Formula  Symmetry  System  Functional  Result
Cd8SeTe7  R3m  -  GGA-PBEsol  calculated max. energy gap near E$_{F}$ 0.422 eV; calculated energy gap between occupied and unoccupied states 0.422 eV
SrHOI  P63mc  Te substituting for I, 1 in 8  HSE06 hybrid DFT  calculated max. energy gap near E$_{F}$ 3.033 eV; calculated energy gap between occupied and unoccupied states 0.000 eV; total spin moment m$_{s}$ of the cell 1 μ_B; maximum atom-resolved spin moment 0.563 μ_B
InAl5As6  R3  neutral Al vacancy (site 1 of 3), 24-atom cell  MS1  calculated max. energy gap near E$_{F}$ 1.390 eV; calculated energy gap between occupied and unoccupied states 0.000 eV
RbGeO6I  P312  -  HSE06 hybrid DFT  calculated max. energy gap near E$_{F}$ 4.615 eV; calculated energy gap between occupied and unoccupied states 4.615 eV